Crystal	Case	Theory	Remark	Result
aqueous reaction H3PO4 + [Si(O)(OSiH3)3]⁻ → [Si(O)(OSiH3)2(OP(O)(OH)2)]⁻ + SiH3(OH)	undissociated molecules at 1 mol/L in pure water, no explicit solvent	DLPNO-CCSD(T)/CBS//B3LYP-D4 plus ωB97M-V/SMD solvation	checked against only a few measurements	Gibbs energy of reaction at 25 °C -66.9 kJ/mol
tetragonal P42/nmc Hf0.5Zr0.5O2 co-doped with La on 12.5% of cation sites and F on 6.25% of anion sites	stress-free, one quasi-random Hf14Zr14La4O60F4 cell	DFT-PBEsol	not checked against measurements; the tetragonal cell is distorted, and is tetragonal only on average	mean optical permittivity 5.10